When a Zn atom (bonded to 3 O at 1.87 to 1.92 Å) in gallium zinc oxide (amorphous, 1 Ga per 2 Zn) (sample 7, generated by quenching, no defect introduced) is calculated with r2SCAN meta-GGA (remark: such values missed their lab check; a learned potential made the glass), the zinc-67 quadrupolar coupling C_Q is 51.0 MHz and the electric field gradient asymmetry parameter is 0.11. We ran LAK on r2SCAN geometries on a Zn atom (bonded to 5 O; 3.45 Å from the defect) at interstitial H (charge -1; as a hydroxyl; nearest metals In at 2.4 Å, In at 2.5 Å, In at 2.6 Å, Zn at 2.6 Å and In at 2.9 Å) in amorphous In-Zn oxide (In:Zn = 2:1) (remark: such values missed their lab check; a learned potential made the glass; the structure isn't a minimum in HSE06; it may ionize in a larger cell; metals trap two of the electrons, and in HSE06 such forms are almost never as stable as charge +1; includes a lasting rearrangement of the glass; the sign means little, as η is near 1) and found that its zinc-67 quadrupolar coupling C_Q is -9.6 MHz. When a Zn atom (neighbours O at 1.77 and 1.80 Å; nearest metal Zn at 2.86 Å; 2.45 Å from the defect) at an O vacancy (charge +2; the missing O was bonded to 1 Ga and 2 Zn; nearest metals Ga at 1.8 Å, Zn at 2.1 Å, Zn at 2.5 Å, Zn at 3.2 Å and Zn at 3.6 Å) in gallium zinc oxide (amorphous, 1 Ga per 5 Zn) is calculated with r2SCAN meta-GGA (remark: such values missed their lab check; a learned potential made the glass), the zinc-67 quadrupolar coupling C_Q is -61.0 MHz and the electric field gradient asymmetry parameter is 0.17. When a Zn atom (bonded to 4 O and 1 H; to 4 O without the defect; 1.86 Å from the defect) at interstitial H (charge -1; as H on metal; nearest metals Zn at 1.7 Å, Zn at 1.8 Å, Zn at 1.9 Å, Ga at 3.5 Å and In at 3.5 Å) in non-crystalline In–Ga–Zn oxide with [In]:[Ga]:[Zn] = 2:1:3 is calculated with LAK on r2SCAN geometries (remark: such values missed their lab check; a learned potential made the glass; usually not the lowest form at this charge; includes a lasting rearrangement of the glass), the zinc-67 quadrupolar coupling C_Q is 23.1 MHz. We ran HSE06 on r2SCAN geometries on a Zn atom (bonded to 4 O; 2.73 Å from the defect) at an O vacancy holding two H (charge 0; as two H on metals; the missing O was bonded to 4 Zn; nearest metals Zn at 1.7 Å, Zn at 2.0 Å, Zn at 2.5 Å, Zn at 3.1 Å and Zn at 3.4 Å) in indium zinc oxide (amorphous, 1 In per 3 Zn) (remark: such values missed their lab check; a learned potential made the glass; includes a lasting rearrangement of the glass) and found that its zinc-67 quadrupolar coupling C_Q is -19.8 MHz. When a Zn atom (with a share of the trapped electrons; neighbours O at 1.98, 2.00 and 2.22 Å; nearest metal In at 2.67 Å; 1.42 Å from the defect) at an O vacancy with one H 3.7 Å away (charge -1; as H on metal; the missing O was bonded to 2 Ga and 1 Zn; the metals nearest to the vacant site are Zn at 1.4 Å, In at 1.9 Å, Zn at 2.3 Å, Ga at 3.0 Å and Zn at 3.3 Å) in non-crystalline In–Ga–Zn oxide with [In]:[Ga]:[Zn] = 1:1:2 is calculated with r2SCAN meta-GGA (remark: such values missed their lab check; a learned potential made the glass; metals trap two of the electrons, and in HSE06 such forms are almost never as stable as charge +1), the zinc-67 quadrupolar coupling C_Q is 16.2 MHz and the electric field gradient asymmetry parameter is 0.59. When a Zn atom (bonded to 4 O; 3.88 Å from the defect) at an O vacancy (charge 0; the missing O was bonded to 1 In, 2 Ga and 1 Zn; nearest metals In at 1.6 Å, Ga at 2.0 Å, Zn at 2.1 Å, Ga at 2.2 Å and Zn at 3.6 Å) in non-crystalline In–Ga–Zn oxide with [In]:[Ga]:[Zn] = 1:3:2 is calculated with HSE06 on r2SCAN geometries (remark: such values missed their lab check; a learned potential made the glass), the zinc-67 quadrupolar coupling C_Q is -19.3 MHz. We ran r2SCAN meta-GGA on a Zn atom (bonded to 4 O; to 5 O without the defect; 3.65 Å from the defect) at interstitial H (charge -1; as a hydroxyl; nearest metals Zn at 2.5 Å, Zn at 2.6 Å, In at 2.7 Å, In at 2.8 Å and In at 3.1 Å) in non-crystalline In–Ga–Zn oxide with [In]:[Ga]:[Zn] = 1:3:6 (remark: such values missed their lab check; a learned potential made the glass; metals trap two of the electrons, and in HSE06 such forms are almost never as stable as charge +1) and found that its zinc-67 quadrupolar coupling C_Q is 25.6 MHz and its electric field gradient asymmetry parameter is 0.39.